Computed values

With r²SCAN+rVV10, we obtain for Hf3AlC2 MAX phase a density of 10.72 g/cm³, an energy above competing phases of 1 meV/atom, a cohesive energy of 7.46 eV/atom and a states at Fermi level of 0.22 per eV per atom. Experimentally, Hf3AlC2 (P63/mmc) has a density of 10.65 g/cm³ (theoretical density from lattice parameters).
With r²SCAN+rVV10, we obtain for GaSiO3 (I41/a) a density of 3.21 g/cm³, an energy above competing phases of 145 meV/atom and a cohesive energy of 5.65 eV/atom.
With r²SCAN+D4, we obtain for C2Cl4F2 (Pnma) a density of 2.03 g/cm³ and an energy above competing phases of 40 meV/atom.
Calculations on SrMg3Ga (P2_1/m) with r²SCAN yield a density of 2.90 g/cm³, an energy above competing phases of 26 meV/atom, a cohesive energy of 2.16 eV/atom and a states at Fermi level of 0.47 per eV per atom.
Calculations on CuBeGaSe3 (C222_1) with r²SCAN yield a density of 5.19 g/cm³, an energy above competing phases of 25 meV/atom and a cohesive energy of 3.69 eV/atom.
With r²SCAN, we obtain for 2H-AgCoO2 a density of 7.59 g/cm³, an energy above competing phases of -112 meV/atom and a cohesive energy of 4.32 eV/atom.
With r²SCAN, we obtain for B2 IrAl a density of 13.58 g/cm³, an energy above competing phases of -130 meV/atom, a cohesive energy of 6.39 eV/atom and a states at Fermi level of 0.18 per eV per atom. When it is measured, the density is 13.709 g/cm³ (X-ray).
Calculations on CaLaFeSnO6 (P2_1) with r²SCAN+U yield a density of 6.00 g/cm³ and an energy above competing phases of 30 meV/atom.
With r²SCAN+U, we obtain for 2H delafossite CuAlO2 a density of 5.12 g/cm³ and an energy above competing phases of -43 meV/atom. In the lab, CuAlO2 (rhombohedral, R-3m) shows a density of 5.104 g/cm³ (X-ray).
Calculations on SrP8 (P-1) with r²SCAN yield a density of 2.88 g/cm³, an energy above competing phases of 16 meV/atom and a cohesive energy of 3.57 eV/atom.
Calculations on BaSiP2 (C2/c) with r²SCAN yield a density of 3.80 g/cm³, an energy above competing phases of -16 meV/atom and a cohesive energy of 4.25 eV/atom.
With r²SCAN, we obtain for La3Ni2In7 (Cmmm) a density of 7.43 g/cm³, an energy above competing phases of 21 meV/atom, a cohesive energy of 3.70 eV/atom and a states at Fermi level of 0.57 per eV per atom.
With r²SCAN, we obtain for MoN (P6_3/mmc) a density of 9.14 g/cm³, a cohesive energy of 5.71 eV/atom and a states at Fermi level of 0.34 per eV per atom. In the lab, MoN (hexagonal) shows a density of 9.2 g/cm³ (298 K).
Calculations on CaLaFeMoO6 (P2_1) with r²SCAN+U yield a density of 5.81 g/cm³ and an energy above competing phases of 16 meV/atom.
Calculations on YScS3 (Pnma) with r²SCAN yield a density of 3.59 g/cm³, an energy above competing phases of 11 meV/atom and a cohesive energy of 5.70 eV/atom. In the lab, YScS3 (orthorhombic, Pna21) shows a density of 3.63 g/cm³ (single crystal, X-ray density).
With r²SCAN, we obtain for ZrMn4Al8 (I4/mmm) a density of 4.51 g/cm³, an energy above competing phases of 33 meV/atom, a cohesive energy of 3.99 eV/atom and a states at Fermi level of 0.48 per eV per atom.
With r²SCAN, we obtain for NbFe4Al8 (I4/mmm) a density of 4.93 g/cm³, an energy above competing phases of 23 meV/atom, a cohesive energy of 4.44 eV/atom and a states at Fermi level of 0.44 per eV per atom.
Calculations on ZnAl2GeN4 (I-42m) with r²SCAN yield a density of 4.74 g/cm³, an energy above competing phases of 9 meV/atom and a cohesive energy of 4.94 eV/atom.
Calculations on Hf2InC MAX phase (P6_3/mmc) with r²SCAN+rVV10 yield a density of 11.54 g/cm³, an energy above competing phases of -34 meV/atom, a cohesive energy of 6.77 eV/atom and a states at Fermi level of 0.23 per eV per atom. Experimentally, it has a density of 11.57 g/cm³ (theoretical density from lattice parameters).
With r²SCAN, we obtain for BaMg4Sn2 (P42/mnm) a density of 4.06 g/cm³, an energy above competing phases of 19 meV/atom, a cohesive energy of 2.60 eV/atom and a states at Fermi level of 0.40 per eV per atom.
With r²SCAN+rVV10, we obtain for CsSn6Te8 (P-3) a density of 5.89 g/cm³, an energy above competing phases of 25 meV/atom, a cohesive energy of 3.14 eV/atom and a states at Fermi level of 0.33 per eV per atom.
With rev-vdW-DF2, we obtain for cubic RbMgF3 a density of 4.06 g/cm³ and an energy above competing phases of -17 meV/atom.
With r²SCAN, we obtain for AcBi (Fm-3m) a density of 8.80 g/cm³, an energy above competing phases of -345 meV/atom, a cohesive energy of 4.20 eV/atom and a states at Fermi level of 0.02 per eV per atom.
Calculations on MnFe2Sn3 (Cmmm) with r²SCAN yield a density of 7.74 g/cm³, an energy above competing phases of 40 meV/atom, a cohesive energy of 3.70 eV/atom and a states at Fermi level of 0.62 per eV per atom.